Calculated properties

formula	space group	system	method	remark	result
Zr3VS8	R-3m, No. 166	-	rVV10	-	theoretical band gap 0.00 eV
Ta8Ir	I4/mmm, No. 139	neutral Ir on the Ta site (14-fold site), 27-atom simulation cell	DFT-PBEsol	-	density of states within about 0.4 eV of the Fermi level 0.827 states/eV per atom
Hf2NiAsP	P63/mmc, No. 194	-	DFT-r2SCAN	-	density of states within about 0.2 eV of the Fermi level 0.196 states/eV per atom
Ta3MoSi2	Fmm2	neutral H interstitial, 36-atom cell	DFT-PBEsol	-	density of states within about 0.4 eV of the Fermi level 0.666 states/eV per atom
PuPt2	Fd-3m, No. 227	neutral vacant Pt site, 24-atom simulation cell	DFT-r2SCAN	-	density of states within about 0.4 eV of the Fermi level 1.224 states/eV per atom; spin polarisation near the Fermi level 62.64 %; net spin moment of the cell 41.76 μB; largest spin moment on one atom 5.210 μB
Ba2Sn3O8(110) surface	C2/m, No. 12	5.7 Å slab	DFT-PBEsol	-	surface energy 0.82 J/m2
LaPt6Ge3Si	P-6m2	-	DFT-HSE06	-	density of states within about 0.4 eV of the Fermi level 0.286 states/eV per atom
Hf5Ir3	P63/mcm, No. 193	Sc atom occupying a Hf lattice site (8-fold site), site fraction 1/20	DFT-PBEsol	-	substitution energy -0.05 eV
YCu4P2	P42/mnm	(001) surface, 3.7 Å film	DFT-r2SCAN	-	work function 3.56 eV
HfCoSi(010) surface	Pnma, No. 62	7.6 Å slab	DFT-HSE06	doubtful: it includes the strain energy of another functional's geometry	surface energy 2.70 J/m2
CsSbF4(100) surface	C2, No. 5	15.1 Å slab	DFT-HSE06	-	mean distance to the nearest neighbour 2.152 Å; distance between the film's outermost nuclei 14.09 Å; shortest distance between two atoms 1.927 Å
YGe(100) surface	Pnma, No. 62	11.8 Å slab	DFT (LDA)	-	work function 2.74 eV